Calculated properties

DFT (PBE) gives In3Sb (No. 25) (ε_biax = -2.4% in the (100) plane) a volume of 27 Å³ per atom.